Tm/InGaP2 (001) by r2SCAN with HSE06 band edges (remark: this method failed a lab check: a barrier's change between two contacts on one III–V crystal; this method failed a lab check: a barrier's change between two nitrides or other such compounds on Si or Ge; 4f levels left out) -> electron barrier 0.47 eV, hole barrier 1.27 eV